| Compound | Space group | Theory | Density of states within about 0.2 eV of the Fermi level [states/eV per atom] | Mean Fermi velocity [10⁵ m/s] |
|---|---|---|---|---|
| TiMo | Pm-3m | MS2 | 1.790 | 4.051 |